First-principles data

Formula & Symmetry & Case & Theory & Result \\
\hline
TaNb3C4 & Cmmm & dilute Li solute & r2SCAN & lithium heat of solution 0.50 eV; lithium solution energy E$_{sol}$ at saturation 0.72 eV; misfit volume of Li -1.6 Å3 \\
Ti4CN3 & Pm-3m & dilute Li solute & r2SCAN & lithium heat of solution -0.76 eV; lithium solution energy E$_{sol}$ at saturation -0.12 eV; misfit volume of Li -1.4 Å3 \\
FeCo3B4 & Pm & dilute Li solute & r2SCAN & lithium heat of solution -0.31 eV; lithium solution energy E$_{sol}$ at saturation 0.17 eV; misfit volume of Li -0.8 Å3 \\
SnHf$_2$N MAX phase & P6$_3$/mmc, No. 194 & isolated Li solute atom & r2SCAN & lithium heat of solution -0.45 eV; lithium solution energy E$_{sol}$ at saturation 0.21 eV; misfit volume of Li -2.2 Å3 \\
Mo$_3$Si$_4$ & I4/mmm, No. 139 & isolated Li solute atom & r2SCAN & lithium heat of solution 0.64 eV; lithium solution energy E$_{sol}$ at saturation 0.82 eV; misfit volume of Li -0.4 Å3 \\
D03 CoFe$_3$ & - & isolated Li solute atom & r2SCAN & lithium heat of solution 0.67 eV; lithium solution energy E$_{sol}$ at saturation 0.67 eV; misfit volume of Li 0.0 Å3 \\
Sn$_2$Co$_{21}$B$_6$ & Fm$\bar{3}$m, No. 225 & isolated Li solute atom & r2SCAN & lithium heat of solution -0.20 eV; lithium solution energy E$_{sol}$ at saturation 0.46 eV; misfit volume of Li -0.5 Å3 \\
Zr3InN & Cmcm & dilute Li solute & r2SCAN & lithium heat of solution 0.69 eV; lithium solution energy E$_{sol}$ at saturation 0.73 eV; misfit volume of Li -3.3 Å3 \\
Pt$_2$Si & I4/mmm, No. 139 & isolated Li solute atom & r2SCAN & lithium heat of solution -1.12 eV; lithium solution energy E$_{sol}$ at saturation 0.10 eV; misfit volume of Li -3.1 Å3; E$_{bind}$(Li–vac) -0.34 eV \\